Computed values

With r2SCAN+U, we obtain for CaMnAmTiO<sub>6</sub> (Pc) a J<sub>s</sub> of 0.20 T.
With r2SCAN+U, we obtain for CuNiSnO4 (Imma) an absolute value of the nuclear quadrupole coupling constant of nickel of 9.04 MHz, a max. NQR freq. (Ni) of 4.53 MHz, a zz component of the Sn electric-field-gradient tensor in its principal axis system of 8.94 ×10²¹ V/m² and a Sn-site field-gradient asymmetry parameter of 0.91.
With r2SCAN, we obtain for Y2Ni16Al (R3m) a Fermi-level density of states of 1.00 per eV per atom.
Calculations on Cu<sub>2</sub>MnSnSeS<sub>3</sub> (Cm) with r2SCAN yield a compression modulus of 69 GPa.
Calculations on V<sub>12</sub>Zn<sub>3</sub>Si (Pmmm) with r2SCAN yield a Fermi-level density of states of 1.08 per eV per atom.
Calculations on IrSeCl (P3m1) with r2SCAN+rVV10 yield a number of electrons in occupied 5d states per Ir atom of 7.7, an occupied Ir 5d band center relative to the valence band maximum of -2.35 eV, a number of electrons in occupied 4p states per Se atom of 4.1, an occupied Se 4p band center relative to the valence band maximum of -3.87 eV, a number of electrons in occupied 3p states per Cl atom of 5.4 and an occupied Cl 3p band center relative to the valence band maximum of -4.53 eV.
Calculations on ICl2 (P1) with HSE06 yield a calculated band gap of 2.69 eV.
Calculations on SrC (C2/m) with r2SCAN+rVV10 yield a ΔE<sub>f</sub> of -0.09 eV atom⁻¹.